First-principles data

DD-PBE0 on HSE06 geometries run on monoclinic HfO2 (space group P21/c), W on Hf's site next to Zr on Hf's site, charge +1, spin 1/2, about C1 symmetry, nucleus: Zr with 7 O at 2.04 to 2.29 Å, part of the defect, 3.45 Å from the atom with the most spin (remark: not checked against measurements) finished: quadrupolar coupling constant of ⁹¹Zr = -29.2 MHz